Ge6TiZr2 (Cmcm)
functional: r2SCAN
formation enthalpy: -0.5 eV per atom

Ag6Be2GaSn2MoTe12 (Fmm2)
functional: r²SCAN+rVV10
formation enthalpy: -0.1 eV per atom

Ti4Pt4AlGe3 (P-43m)
functional: r2SCAN
formation enthalpy: -0.9 eV per atom

I7In2K2RbTl2 (I4/mmm)
functional: r2SCAN
formation enthalpy: -1.1 eV per atom

Al2Ir4Sb3Ta3 (P4/mmm)
functional: r²SCAN+rVV10
formation enthalpy: -0.2 eV per atom

O3TlV (Pbcm)
functional: HSE06
formation enthalpy: -2.0 eV per atom

ordered W0.5Mo0.5Se2 (Cmc2_1)
functional: r2SCAN
formation enthalpy: -0.7 eV per atom

InMg14Mn (P-6m2)
functional: r2SCAN
formation enthalpy: 0.0 eV per atom

LiMnTe2 (I-42d)
functional: r2SCAN
formation enthalpy: -0.6 eV per atom

ordered Hf0.75Ti0.25O2 (P-1)
functional: r2SCAN
formation enthalpy: -3.7 eV per atom

Fe4Ni5Al10 (I4/m)
functional: PBEsol
formation enthalpy: -0.5 eV per atom

O6ScTaYb2 (R3)
functional: r2SCAN
formation enthalpy: -3.4 eV per atom

Cu8La7O16Rh (C2/m)
functional: r²SCANh
formation enthalpy: -2.3 eV per atom

Se31Sr32 (Pm-3m)
functional: r2SCAN
formation enthalpy: -2.3 eV per atom

AlSc3 (P6_3/mmc)
functional: r2SCAN
formation enthalpy: -0.3 eV per atom

TiSeS (P21/m)
functional: r²SCAN+rVV10
formation enthalpy: -1.4 eV per atom

BaGa2Te2Se2 (Cccm)
functional: r²SCAN+rVV10
formation enthalpy: -1.1 eV per atom

AsGaO3 (R-3)
functional: r²SCAN+rVV10
formation enthalpy: -1.7 eV per atom

Ge6PoS23Si6 (P1)
functional: r²SCANh
formation enthalpy: -0.5 eV per atom

Ag15Ir15Pd2S32 (Pm)
functional: r²SCANh
formation enthalpy: -0.4 eV per atom

Fe3Ga2Te2 (R-3m), no spin
functional: r2SCAN
formation enthalpy: 0.3 eV per atom

Ge12RhRu7 (P-4)
functional: r2SCAN
formation enthalpy: -0.3 eV per atom

O8SrV4 (C2/m)
functional: r²SCAN+U
formation enthalpy: -2.6 eV per atom

O7Rb4V2 (P-3m1)
functional: r2SCAN
formation enthalpy: -2.4 eV per atom

CaNa6O16S4 (C2)
functional: r²SCAN+rVV10
formation enthalpy: -2.1 eV per atom

GaInTe3 (Cc)
functional: r²SCAN+rVV10
formation enthalpy: -0.4 eV per atom

Ag2CuO4P (P1), no spin
functional: r2SCAN
formation enthalpy: -1.2 eV per atom

NaNb2O4 (Pmmn)
functional: r2SCAN
formation enthalpy: -2.6 eV per atom

GeMg35Mn4O40 (C2/m)
functional: r²SCAN+U
formation enthalpy: -2.9 eV per atom

Cu3KO6Zr2 (C2/m)
functional: HSEsol
formation enthalpy: -2.2 eV per atom

Ag2In2SiS6 (Cc)
functional: r²SCAN+rVV10
formation enthalpy: -0.6 eV per atom

Gd2B5 (P21/c)
functional: r2SCAN
formation enthalpy: -0.6 eV per atom